Calculated properties

formula	case	method	remark	segregation energy at the most favourable site relative to the corresponding bulk CuAl$_{2}$ site, negative if bound [eV]
interstitial H at the Σ5 (310)[001] symmetric tilt grain boundary in θ-CuAl2	1.1 at/nm² of solute	GGA-PBEsol	not checked against measurements; may include another fault beside the boundary; the solute's site lies off the boundary plane	0.00